We ran r²SCAN on trigonal Al2Hf3N5 (P3m1) and found that its net moment is 0.00 μB/atom.

We ran r²SCAN on trigonal CaZrO (P3m1) (remark: the magnetic order is undecided) and found that its net moment is 0.02 μB/atom.

We ran r²SCAN on β-cristobalite AlPO4 (F-43m) and found that its net moment is 0.00 μB/atom.

We ran r2SCAN+rVV10 on triclinic Fe2(S2)(SO4)2·22H2O (P-1) and found that its net moment is 0.00 μB/atom.